r²SCAN predicts that B3Ga4P7 (R3m) has an effective mass of electrons of 0.31 m₀.
optPBE-vdW predicts that Ba2Cl3S3SrTl3 (Cm) has an effective mass of electrons of 0.37 m₀.
GGA-PBEsol predicts that O5SbTa (P4/n) has an effective mass of electrons of 0.52 m₀.
rVV10 gives Sb2Sc2Se3STe2 (Cm) an effective mass of electrons of 0.60 m₀.
rev-vdW-DF2 gives Ba2Br6KTl (R3) an effective mass of electrons of 1.51 m₀.
GGA-PBEsol gives Ag2Na2S4Ti (C222) an effective mass of electrons of 0.60 m₀.
GGA-PBEsol predicts that lanthanum oxytelluride (P-3m1) has an effective mass of electrons of 0.70 m₀.
r2SCAN+D3(BJ) gives In2SSe2 (R-3m) an effective mass of electrons of 0.25 m₀.